Computed values

| compound | symmetry | method | energy separation between the two highest valence bands [eV] |
|---|---|---|---|
| Li2SrNiH8 (lithium strontium nickel hydride) | P-3m1 | r²SCAN | 2.07 |
| RaYF5 (radium yttrium fluoride) | C2/c | r²SCAN | 0.00 |
| KAc(CN2)2 | I422 | r²SCAN | 0.10 |
| HgTl2Te | R-3m | r2SCAN+rVV10 | 1.48 |